Calculated properties

According to transition-state theory on r2SCAN+rVV10 (no better than guessing on published processes), the initial uptake of MoCl5 after the inhibitor thiophene (100 Pa; a layer with a one-molecule gap in each cell wherever it stays) on bare W(110) versus amorphous Si3N4 with surface densities of 4.3 nm⁻² NH2 and 4.3 nm⁻² NH (at 10 Pa precursor) (remark: this method missed its lab check on sticking probabilities; first steps on ideal surfaces, not a film's selectivity; one patch of a glass that a learned potential made; the slab has a lower form; this approach missed its lab check on selectivity; uptake on Si3N4 may be too high; uptake on W(110) may be too high) has a base-10 logarithm of the uptake rate on W(110) relative to Si3N4 at 250 °C of 0.0, a base-10 logarithm of the uptake rate on W(110) relative to Si3N4 at 400 °C of 0.1 and a base-10 logarithm of the uptake rate on W(110) relative to Si3N4 at 550 °C of 0.5.